Simulation summary

[WC] ordered Ti0.5Zr0.5C [P4/mmm, #123]: density of states within about 0.2 eV of the Fermi level = 0.157 states/eV per atom, mean Fermi velocity = 4.826 10⁵ m/s